DFT results

| Crystal | System | Functional | Remark | Quadrupole coupling C_Q of ⁶⁷Zn [MHz] | Field-gradient asymmetry η |
|---|---|---|---|---|---|
| amorphous InGaZnO4 (cooled at 3 K/ps) | Zn atom (bonded to 4 O; 3.67 Å from the defect) at interstitial H (charge -1; as H on metal; nearest metals Ga at 1.7 Å, Zn at 1.9 Å, Ga at 2.4 Å, Ga at 2.6 Å and Ga at 3.2 Å) | r2SCAN | such values missed their lab check; a learned potential made the glass; usually not the lowest form at this charge | 24.5 | 0.72 |